First-principles data

alpha-aluminium oxide, Zn_Al defect, +1 charge state, S = 1, near-C3 symmetry; PBEsol on HSE06 geometries; total spin population on the Al atoms -0.01 electrons; total spin population on the O atoms 1.80 electrons; total spin population on the Zn atoms 0.21 electrons